First-principles data

compound  space group  case  method  result
ordered MgCuGa0.5Al0.5  Ama2, #40  -  r²SCAN  net moment 0.0 μB per atom
TaAs  I41md  (105) surface  r²SCAN  surface energy 2.1 J/m²
C in Al18Ga28In2N48 at −2% strain  -  -  VASP (PBEsol, Makov-Payne)  (+/−) depth -0.400 eV; correlation energy U 0.874 eV; optical ionisation energy 0.924 eV
Sr2CoNbO6  Fm-3m  -  r²SCAN  net moment 0.0 μB per atom
AcAlO3  Pm-3m, #221  compare: mixture  RPBE against the same mixture  energy in RPBE above the mixture of its competing phases -30 meV per atom
Na3VO4  Pnma  -  HSE  calculated least direct gap 5.65 eV
BiCl3  Cmcm  -  r²SCAN  calculated least direct gap 3.21 eV
GaIn3As3Sb under −1% strain  -  -  VASP (HSE06, coarse mesh)  log10 of the direct electron Auger coefficient Cn -26.27 cm⁶/s; log10 of the direct hole Auger coefficient Cp -26.23 cm⁶/s; height of the lowest X or L valley 0.519 eV